Compound  Symmetry  Method  Remark  Formation energy from the elements [eV per atom]
PtCu6Rh  P-6m2, hexagonal  rVV10  doubtful: it includes the strain energy of another functional's geometry  0.00